DFT results

compound, symmetry, case, theory, remark, formation energy [eV/atom], measured
BeCdSi2P4, I-4, -, DFT-PBEsol, -, -0.3, -
MgLa2O4, #139, -, DFT-PBE, -, -3.0, -
NbTiS4, #31, -, DFT-PBEsol, -, -1.1, -
HgZnS2, R-3m, -, SevenNet-0 (machine-learned potential), -, -0.2, -
FeNiS2, #227, -, DFT (LDA), -, -0.3, -
Sn5SSeTe3, I4mm, -, DFT-PBE, -, -0.3, -
Sr2NI, #166, -, PET-MAD-S 1.6 (machine-learned potential), -, -1.4, -
Ga3AlP3Sb, #156, -, MACE-MPA-0 (machine-learned potential), -, -0.3, -
IrSi, #186, -, DFT-PBEsol, -, 0.0, IrSi (Pnma): formation enthalpy -0.694 eV/atom (298 K)
Ga6NP5, C222, -, SevenNet-0 (machine-learned potential), -, -0.3, -
Na6Mn2O5, #136, -, PBE+U, -, -1.5, -
GaSc3N4, #12, -, DFT-PBEsol, -, -1.6, -
Sn5S8Se2, #164, "P-3m1 chemical order, 10% hetero-pairs", PBE+D3(BJ), -, -0.5, -
TaTiCN, #123, -, r2SCAN+rVV10, doubtful: it includes the strain energy of another functional's geometry, -1.3, -
SnSi2C3, #156, -, vdW-DF2, doubtful: it includes the strain energy of another functional's geometry, 0.6, -
NbCr4MoC6, P-6m2, -, DFT-PBEsol, -, -0.1, -
SiAl5, C2/m, -, optB88-vdW, doubtful: it includes the strain energy of another functional's geometry, 0.1, -
NaBiSn2O6, #123, -, WC, -, -1.4, -
GaLuO3, #148, -, DFT-PBEsol, -, -2.7, -
WSSe, #164, -, PET-MAD-S 1.6 (machine-learned potential), doubtful: it includes the strain energy of another functional's geometry, -0.8, -
GaBP2, #156, -, SevenNet-0 (machine-learned potential), -, -0.2, -
CrTiTaN3, #164, -, WC, doubtful: it includes the strain energy of another functional's geometry, -1.4, -
AlBNSb, #25, -, revPBE, doubtful: it includes the strain energy of another functional's geometry, 0.1, -
GeBi2Sb2Se7, #156, -, PET-OMAD-S (machine-learned potential), doubtful: it includes the strain energy of another functional's geometry, -0.3, -